crystal & space group & system & expt. & method & result \\
\hline
Mn$_2$Al$_5$ (10$\bar{1}$1) & P6$_3$/mmc, hexagonal & - & - & DFT-r2SCAN & surface energy 1.59 J/m² \\
AsN & P2$_1$3, cubic & - & - & DFT-r2SCAN & energy of formation 0.33 eV per atom \\
Co2Sn3Te3 & R-3 & - & CoSn1.5Te1.5 (alloy, trigonal, R-3): density 7.5 g/cm³ (calculated from X-ray cell) & DFT-r2SCAN & density 7.46 g/cm³; energy above competing phases -14 meV/atom; cohesive energy 3.47 eV/atom \\
Fe2WO6 & Aea2 & - & - & r²SCAN+U & energy of formation -1.83 eV per atom \\
Sc$_7$Nb$_2$B$_6$O$_6$ & P$\bar{3}$m1, trigonal & - & - & DFT-r2SCAN & energy of formation -2.18 eV per atom \\
MgTi$_2$ & I4/mmm, tetragonal & nonmagnetic calculation & - & DFT-r2SCAN & energy of formation 0.03 eV per atom \\
Cu3Be2O5 & P-4m2 & - & - & r²SCAN+U & density 5.26 g/cm³; energy above competing phases 29 meV/atom \\
beta-Si3N4 & P63/m & - & Si3N4 (α, P31c): cohesive energy 3993.2 kJ/mol & diffusion Monte Carlo on cohesion (with LDA's fixed nodes) & cohesive energy by diffusion Monte Carlo 6.10 eV per atom \\